Simulation summary

| Crystal | Space group | Method | Remark | Result |
|---|---|---|---|---|
| Hf$_2$BiN | P6$_3$/mmc, #194 | PET-OMat-S (machine-learned potential) | doubtful: it relaxed to a cell whose proportions differ from the given one's by over 8% | shear modulus (Hill average) 33.44 GPa; Young's modulus (Hill average) 92.66 GPa; elastic constant C11 196.2 GPa; elastic constant C12 98.01 GPa; elastic constant C13 120.9 GPa; elastic constant C33 147.6 GPa |
| SrMg$_2$In | F$\bar{4}$3m, #216 | HISS | - | shear modulus (Hill average) 19.17 GPa; Young's modulus (Hill average) 48.09 GPa; elastic constant C11 48.86 GPa; elastic constant C12 24.58 GPa; elastic constant C44 26.03 GPa; Poisson's ratio (Hill average) 0.255 |
| GaAl$_3$P$_2$Sb$_2$ | R3m, #160 | GAM | - | shear modulus (Hill average) 36.23 GPa; Young's modulus (Hill average) 89.46 GPa; elastic constant C11 105.1 GPa; elastic constant C12 32.39 GPa; elastic constant C13 26.12 GPa; elastic constant C33 127.0 GPa |
| K2ThSb2 | P-3m1 | DFT-PBEsol | - | shear modulus (Hill average) 12.24 GPa; Young's modulus (Hill average) 30.17 GPa; elastic constant C11 47.59 GPa; elastic constant C12 16.35 GPa; elastic constant C13 12.57 GPa |
| Ag$_2$CdZrTe$_4$ | I$\bar{4}$2m, #121 | PET-OMat-S (machine-learned potential) | - | shear modulus (Hill average) 6.52 GPa; Young's modulus (Hill average) 18.49 GPa; elastic constant C11 41.95 GPa; elastic constant C12 37.05 GPa; elastic constant C13 34.14 GPa; elastic constant C33 45.52 GPa |
| KRbLi2Cd2O4 | Cm | MACE-MPA-0 (machine-learned potential) | - | shear modulus (Hill average) 25.59 GPa; Young's modulus (Hill average) 65.69 GPa; highest zone-centre vibration of the computed cell 470.4 cm⁻¹; energy of mixing from RbLiCdO2 and KLiCdO2 in the P3m1 structure 3.865 meV/atom; Poisson's ratio (Hill average) 0.283; longitudinal speed of sound in a polycrystal 4.338 km/s |
| PtCo$_3$ | Pm$\bar{3}$m, #221 | PET-OMat-S (machine-learned potential) | - | shear modulus (Hill average) 100.5 GPa; Young's modulus (Hill average) 234.8 GPa; elastic constant C11 200.0 GPa; elastic constant C12 77.04 GPa; elastic constant C44 139.6 GPa; Poisson's ratio (Hill average) 0.169 |
| Ag$_2$Hg$_2$Sc$_2$TeS$_5$ | P1, #1 | DFT-PBEsol | - | shear modulus (Hill average) 9.50 GPa; Young's modulus (Hill average) 26.95 GPa; Poisson's ratio (Hill average) 0.419; longitudinal speed of sound in a polycrystal 3.530 km/s; transverse speed of sound in a polycrystal 1.318 km/s |